Simulation summary

| Crystal | System | Theory | net charge of the adsorbed species by Bader analysis [e] | Adsorption-induced work function change [eV] | Highest harmonic wavenumber of the adsorbate [cm-1] |
|---|---|---|---|---|---|
| COOH adsorbed on Mo(110) precovered with 1.1 PhMe per nm² | surface cell area 1.75 nm² | rev-vdW-DF2 | -1.05 | 0.00 | 3563 |